DFT results

Cu_Si in RhSi(011) (MnP type, Si termination, depth 4.2 Å), crystal axes b, a, c in order of increasing length
functional: r2SCAN+rVV10 on rescaled rev-vdW-DF2 geometries
remark: the same calculation in rev-vdW-DF2 missed its lab check on pure metals
energy to replace one silicon atom with copper using the elemental solids as reservoirs: 2.58 eV

gas-phase reaction BCl2(hmds) → BCl2 + hmds, hmds: bis(trimethylsilyl)amido
functional: a collision-limit estimate on CCSD(T)//PBE0-D3(BJ)
remark: not checked against measurements
log10 of the upper limit to the high-pressure-limit rate constant (s⁻¹) at 200 °C: -39.3
log10 of the upper limit to the high-pressure-limit rate constant (s⁻¹) at 300 °C: -28.8
log10 of the upper limit to the high-pressure-limit rate constant (s⁻¹) at 400 °C: -21.4

glassy Ga₂O₃, O atom (bonded to 3 Ga at 1.85 to 1.87 Å), defect-free quenched configuration #2
functional: LAK on r2SCAN geometries
remark: such values missed their lab check; a learned potential made the glass
¹⁷O quadrupole coupling C_Q (eQV_zz/h): 5.32 MHz

gas-phase dissociative ionization e⁻ + InH2(NEtMe) → InH(NEtMe)⁺ + H + 2 e⁻
functional: B2GP-PLYP-D3(BJ)//ωB97X-D3(BJ)
remark: not checked against measurements
0 K thermochemical threshold energy: 9.13 eV

180° polarization domain wall on the (010) plane of orthorhombic ZrO₂ (space group No. 29, Pca2_1), Pbca-like wall (tetragonal pattern reversed, polar layers in register), +1% biaxial strain across the polar axis
functional: LDA on r2SCAN+rVV10 geometries
remark: not checked against measurements
EDW: -13.4 mJ/m²
Eb for moving the whole wall by one step via oxygen crossing the cation plane: 204.6 mJ/m²

a-InGaZnO (In:Ga:Zn = 5:1:6), O vacancy (charge +1; the missing O was bonded to 1 In, 1 Ga and 2 Zn; nearest metals Ga at 1.7 Å, Zn at 1.8 Å, Zn at 2.0 Å, In at 2.6 Å and Zn at 3.3 Å)
functional: r2SCAN meta-GGA
remark: not checked against measurements; a learned potential made the glass; this form is never the stable one in HSE06
standard deviation of the full EPR spectrum due to In, Ga and H hyperfine splittings: 24.0 mT
root-mean-square width of the entire electron spin resonance spectrum arising from indium, gallium and hydrogen hyperfine interactions (neglecting the nucleus that broadens it most): 6.6 mT
spin participation ratio (as a fraction of a cell of about 160 atoms): 0.083

Si(100)-(2×1) with the dangling bond of every dimer atom saturated by one H, Hf atom (in C12H30HfN3; bonded to 3 N, and to Si of the surface) of the adsorbed product of the step Si-H* + Hf(NEt2)4 → Si-Hf(NEt2)3* + HNEt2, surface coverage 0.85 nm⁻²
functional: PBEsol ΔSCF on r2SCAN+rVV10 geometries
remark: its lab check passed, but had no case like this; its calibration, in a metal, may not carry over; the product may have lower forms; less sure for a transition metal in a compound
Hf 4f7/2 binding energy (referenced to the vacuum level of the adsorbate-free surface, calibrated to one measured line): 19.81 eV

gas-phase dissociative electron attachment e⁻ + Ga(CH2tBu)Cl2 → GaCl2 + CH2tBu⁻
functional: PBE0-D3(BJ)//ωB97X-D3(BJ)
remark: not checked against measurements
0 K thermochemical threshold energy: 3.08 eV

Be/F co-substituted anatase TiO₂ with 1 Be on the Ti sublattice and 2 F on the O sublattice per 16 f.u., most stable configuration found, fully relaxed cell, P1 symmetry
functional: r2SCAN+rVV10
remark: not checked against measurements
average length of the bonds to beryllium: 1.569 angstrom
effective co-ordination number of beryllium: 3
average length of the bonds to titanium: 1.941 angstrom
effective co-ordination number of titanium: 5.9

ZrO₂ in the tetragonal P42/nmc structure with Be replacing 3.12% of the cations, charge-balanced by vacancies on 1.56% of the O sites, epitaxially strained to the (111) plane of the polar phase at -2% biaxial strain, in its own lowest-energy orientation, single Zr₃₁BeO₆₃ SQS
functional: DFT (PBEsol)
remark: the same calculation in r2SCAN+rVV10 missed its lab check; linear only in small fields
direction-averaged clamped-strain static permittivity: 43.0
out-of-plane static dielectric constant (constant strain, fourfold axis ~55° from the surface normal): 52.2
minimum principal static dielectric constant (clamped, constant strain): 21.1
intermediate principal static dielectric constant at constant strain: 41.8
ε_max^S (static, largest principal value): 66.2

gaseous WOBr2⁻, doublet, anion of: dibromooxotungsten
functional: r2SCAN-D4//ωB97X-D3(BJ)
electronic energy difference E(quartet) − E(doublet): 0.35 eV

Mo(110), with half a layer of O in threefold hollows (2×1), Si atom (bonded to 3 H and N) of intact adsorbed SiH3(NiPr2), coverage 0.89 per nm²
functional: r2SCAN ΔSCF on r2SCAN+rVV10 geometries
remark: not checked against measurements; at best metastable, as a reacted form is lower
shift in Si 2p3/2 binding energy from that of Si bonded to 3 H and N in SiH₃(NiPr₂) vapor, after adding the surface's pre-adsorption work function: -0.64 eV
initial-state part of the Si 2p3/2 shift (relative to Si bonded to 3 H and N in gaseous SiH3(NiPr2), after adding the adsorbate-free surface's work function): 1.67 eV
final-state (screening) part of the Si 2p3/2 shift (relative to Si bonded to 3 H and N in gaseous SiH3(NiPr2), after adding the adsorbate-free surface's work function): -2.31 eV

Ir(111), with a quarter layer of O in fcc hollows (2×2), C atom (bonded to 3 H and C; one of 3 alike) of intact adsorbed dicobalt hexacarbonyl tert-butylacetylene, coverage 0.98 per nm²
functional: r2SCAN ΔSCF on r2SCAN+rVV10 geometries
remark: not checked against measurements; at best metastable, as a reacted form is lower
core-level C 1s binding-energy shift (relative to C bonded to 3 H and C in gaseous CCTBA, after adding the adsorbate-free surface's work function): -0.92 eV
initial-state part of the C 1s shift (relative to C bonded to 3 H and C in gaseous CCTBA, after adding the adsorbate-free surface's work function): 0.65 eV
final-state (screening) part of the C 1s shift (relative to C bonded to 3 H and C in gaseous CCTBA, after adding the adsorbate-free surface's work function): -1.57 eV

S substituted on the Si site in the B20 CoSi(001)/O-terminated low-quartz SiO₂(0001) coincidence interface, areal solute density 1/1.54 nm⁻², commensurate 8:7 surface cells, θ = 0°, ε(SiO₂) = 2.9%, 1.8%
functional: DFT (PBEsol)
remark: not checked against measurements; an idealized interface, with no sites tried inside the SiO2; the partner has distorted; the host has moments that may be an artifact; the interface was relaxed in a higher electronic state
impurity segregation energy at the most favourable site with respect to a substitutional lattice site in bulk CoSi (negative = exothermic): -1.58 eV

a-InGaZnO (In:Ga:Zn = 1:4:1), Zn atom (neighbours O at 1.89, 1.94, 2.07 and 2.14 Å; nearest metal Ga at 2.76 Å; 2.69 Å from the defect) at an O vacancy holding two H (charge +1; as two H on metals; the missing O was bonded to 3 Ga and 1 Zn; nearest metals Ga at 1.8 Å, Ga at 2.0 Å, Ga at 2.4 Å, Zn at 2.5 Å and Ga at 3.5 Å)
functional: r2SCAN meta-GGA
remark: a learned potential made the glass; the structure isn't a minimum in HSE06; the isotropic part lacks core polarization; this form is never the stable one in HSE06
⁶⁷Zn isotropic hyperfine parameter A_iso: -6.3 MHz
⁶⁷Zn HFC tensor principal value of least magnitude: -6.0 MHz
⁶⁷Zn HFC tensor principal value of intermediate magnitude: -6.4 MHz
⁶⁷Zn HFC tensor principal value of greatest magnitude: -6.5 MHz

initially unpassivated cubic TaN(100) with oxygen adsorbed to an areal density of 1.3 atoms/nm², 0.77 nm² slab cell
functional: r2SCAN+rVV10
remark: a rebuilt layer, which a real surface needn't reach; the starting surface has a lower form
surface work function: 3.98 eV
Δφ vs. the unmodified surface: 0.85 eV

CuAl₂ in I4/mcm, isolated 0.99 nm thick (110) slab, 9-layer slab, Al-terminated on both sides, outermost Al–Al interlayer spacing 1.35 Å before relaxation, ordered H adlayer on the top surface at 4.9 atoms/nm²
functional: PBEsol on rescaled r2SCAN geometries
remark: not checked against measurements
adsorption energy per H atom relative to ½ H₂ (negative = bound, no ZPE): -0.36 eV

amorphous SiO2 with 4.1 Si-CH3 per nm², C atom (in a molecule with no bond to the surface; bonded to 3 H and N; one of 4 alike) of intact adsorbed Hf(NEtMe)4, coverage 0.69 per nm²
functional: r2SCAN on r2SCAN+rVV10 geometries
remark: one small patch, and a learned potential made the glass
ground-state Bader charge of C: 0.42 e
q_Bader(C) with the core hole (hole charge included): -0.76 e
ΔN_Bader of the adsorbate (core-hole state minus ground state, overestimates charge transfer): 0.04
highest minus lowest initial-state C 1s core-level shift (CLS) among like atoms: 0.28 eV

gas-phase reaction BiH3 → BiH2 + H
functional: a collision-limit estimate on ωB97M(2)//PBE0-D3(BJ)
remark: not checked against measurements
log10 of the upper limit to the high-pressure-limit rate constant (s⁻¹) at 200 °C: -10.3
log10 of the upper limit to the high-pressure-limit rate constant (s⁻¹) at 300 °C: -5.6
log10 of the upper limit to the high-pressure-limit rate constant (s⁻¹) at 400 °C: -2.3

Si dangling bond (backed by three O) with added F near the interface of SiO2 on Si(001) (model 3), within non-crystalline SiO₂, 3.6 Å from interface no. 2
functional: HSE06 hybrid DFT
remark: one site in one model; shallow levels aren't counted; a lower structure may be missing
stable charge state throughout the Si band gap: 0.00 e

TeOBr₂ → TeOBr + Br (gas phase)
functional: PBE0-D3(BJ)//ωB97X-D3(BJ)
remark: not checked against measurements
BDE(0 K): 2.10 eV

Zn(Me-amd) adsorbed on Ru(0001), Me-amd: N,N'-dimethylacetamidinate
functional: optB88-vdW//rev-vdW-DF2
remark: the same calculation in rev-vdW-DF2 missed its lab check; some starts fell apart, so it may be short-lived
formation energy relative to Zn(s), CH₄(g), NH₃(g) and H₂(g): 2.31 eV

C* on Rh(111) with 6.0 pre-adsorbed I* per nm², slab cell with a surface area of 1.01 nm²
functional: RPBE//rev-vdW-DF2
remark: the same calculation in rev-vdW-DF2 missed its lab check on clean surfaces
E_f (vs. CH₄(g), H₂(g)): 2.52 eV
ΔE_ads relative to the clean surface (positive = weaker adsorption): 0.76 eV

HfO₂/SiO₂ bilayer on (001) silicon, Si atom (bonded to 3 Si at 2.39 to 2.44 Å; 0.0 Å from the defect's centre; 0.2 Å into the Si from the Si/SiO2 interface at the channel's upper face) at a Si dangling bond (backed by three Si) (charge -1; 0.2 Å into the Si from the Si/SiO2 interface at the channel's upper face) in a stack
functional: HSE06 ΔSCF
remark: atoms' shifts narrowly missed their lab check; one small model of the interface; the frozen core made Si's shifts 12% too large in test molecules
Si 2p core-level shift (CLS) referenced to the same atom in the defect-free cell: -1.50 eV

anatase polymorph of TiO₂ with 1 O-site vacancy and substitution of 2 Ti by B per 12 formula units, energetically most favorable arrangement found, stress-free cell (P1), referred to ideal anatase axes with a ≤ b, mechanically clamped single-domain response at 0 K
functional: DFT-LDA
remark: the same calculation in r2SCAN+rVV10 missed its lab check
⟨εs⟩: 28.1
static κ along the a axis: 32.0
static dielectric constant along b: 32.2
static k value in the c direction: 20.1

β-Si₃N₄ in P6₃/m, defect pair of the hydrogen interstitial and phosphorus substituting for silicon, defect charge -1, electron spin 1/2, point symmetry ~C1
functional: HSE06 hybrid DFT
remark: this charge is never the stable one
N↑ − N↓ summed over all H atoms: 0.00 electrons
N↑ − N↓ summed over all N atoms: 0.31 electrons
N↑ − N↓ summed over all P atoms: 0.60 electrons
N↑ − N↓ summed over all Si atoms: 0.09 electrons

Ni₂Si in Pnma, tungsten substituting for nickel, Ni (4c), 1NN: Si, 2.32 Å
functional: r2SCAN + defect scattering theory
remark: not checked against measurements
Tr(Δρ0)/(3c) (c → 0): 34.0 μΩ cm per at.%
Δρ0,a/c in the dilute limit: 35.3 μΩ cm per at.%
residual resistivity increase per at.% of defects along [010], dilute limit: 31.1 μΩ cm per at.%
c-axis residual resistivity per atomic percent in the dilute limit: 35.5 μΩ cm per at.%

amorphous In-Ga-Zn oxide (In:Ga:Zn = 2:1:2), In atom (neighbours O at 2.06, 2.15, 2.19, 2.19, 2.33 and 2.60 Å; nearest metal Ga at 3.02 Å; 4.52 Å from the defect) at an O vacancy (charge +1; the missing O was bonded to 3 In and 1 Ga; nearest metals Ga at 1.8 Å, In at 2.4 Å, In at 2.4 Å, In at 2.5 Å and Ga at 3.6 Å)
functional: r2SCAN meta-GGA
remark: not checked against measurements; a learned potential made the glass; this method's Ga and In couplings were 30 to 70% too small in two measured radicals; the isotropic part lacks core polarization; this form is never the stable one in HSE06
isotropic hyperfine constant A_iso of ¹¹⁵In: 103 MHz
¹¹⁵In hyperfine interaction along the principal axis of weakest coupling: 102 MHz
principal hyperfine parameter Aii of ¹¹⁵In (second largest in magnitude): 103 MHz
¹¹⁵In A-tensor principal value (largest by absolute value): 105 MHz

F2 adsorbed on hydroxylated monoclinic HfO2(-111), with 2.3 terminal OH, 2.3 bridging OH and 2.3 H2O per nm², coverage 0.76 per nm², intact
functional: ωB97M-V//r2SCAN+rVV10
remark: not checked against measurements; at best metastable, as a reacted form is lower in r2SCAN+rVV10
energy of adsorption, negative when adsorption is favorable: 0.16 eV

Sn adatom on free-standing 1T-phase PtSe₂ monolayer with a single Pt monovacancy
functional: HSE06+rVV10 on r2SCAN+rVV10 geometries
remark: the same calculation in r2SCAN+rVV10 missed its lab check; may not be converged; the atom pulls one of the sheet's from its place
transition-state energy for penetration relative to the free atom: -2.96 eV
energy difference between the penetration transition state and an adatom on the pristine sheet, positive if the transition state is higher: -1.36 eV

Ti–N bond scission by HF(aq) in the Ti(OH)₃-NH₂ cluster model of an oxidized Ti nitride surface, 3 additional explicit waters, etchant concentration 1 mol/L, via initial coordination of the entering group to the metal
functional: LC-ωPBE-D3(BJ)/SMD//B3LYP-D4
remark: this method missed its lab check; includes the metal's uptake of water; the metal may hold too few waters
free energy of the pre-reaction complex with respect to the isolated reactants at 25 °C: -8.4 kJ/mol
free energy of the Ti–F bond-forming transition state TS1 relative to the isolated reactants at 25 °C: 16.3 kJ/mol
Gibbs energy with respect to the infinitely separated reactants of the intermediate with the bond intact and a new group other than water coordinated to the metal at 25 °C: -42.5 kJ/mol
Gibbs energy at 25 °C of the second transition state, where the titanium–nitrogen bond breaks, referenced to infinitely separated reactants: -6.1 kJ/mol
Gibbs free energy of the product complex relative to the separated reactants at 25 °C: -44.3 kJ/mol

gas-phase dissociative ionization e⁻ + Ag(MeCp) → Ag + MeCp⁺ + 2 e⁻
functional: PBE0-D3(BJ)//ωB97X-D3(BJ)
remark: not checked against measurements; a ground state's spin is unsure
0 K thermochemical threshold energy: 9.24 eV